First-principles data

At the HSE06 hybrid DFT level, La3In2 in Immm, No. 71 shows a calculated band gap of 0.00 eV.